N on O's site with added H near the interface of amorphous Al2O3 on bixbyite In2O3(001), 7.2 Å into the bixbyite In2O3 from interface 1; TASK (remark: one site in one model; shallow levels aren't counted; the passivant doesn't stay bonded at the defect; a nearby site is lower; a lower state of another sort isn't counted; includes a wider rearrangement of the stack; its depth differs with its charge); stable charge state with the Fermi level at the valence band maximum of bixbyite In2O3: 5 e
RuAl(110)/FE-Hf0.5Zr0.5O2(001) (Pca2_1)/RuAl(110) junction at zero bias (short circuit), 8 cation planes thick, ordered alloy, CsCl-type RuAl strained to fit the film, abrupt single-domain model, polarization counted from cubic fluorite, with 1/2 O removed and 1/2 F added for each outermost cation at its top interface, polarized toward the top interface; r2SCAN+rVV10 (remark: not checked against measurements); out-of-plane polarization at the film center normalized to the bulk value: 109 %
P-doped silica glass (PSG, atomic P/Si = 1/8, Si32P4O74 supercell), reaction Si-O + H2S → Si-SH + H-O of one molecule with one Si-O bond, at one 1.62 Å bond picked as typical, with the attacked Si bonded to 4 O, and the leaving O to 2 Si at an angle of 148° to the bond; PBE0-D3(BJ) on r2SCAN+rVV10 geometries (remark: the glass is a bond-switching model); computed zone-center band gap of the bare supercell before adding the molecule: 7.79 eV; computed E_g(Γ) of the cell in the reactant complex: 6.62 eV; computed zone-centre energy gap of the cell at the reaction's saddle point: 6.78 eV; computed product-state energy gap of the cell at the Gamma point: 6.64 eV
reaction Al(dmap)(CH3)2* → Al(dmap)(CH3)* + CH3* on Al-terminated Ni2Al3(10-11), dmap: 1-dimethylamino-2-propoxide; r2SCAN+rVV10//rev-vdW-DF2 (remark: this method puts whole depositions too far uphill); surface reaction energy ΔE, each adsorbate in its own cell: -0.80 eV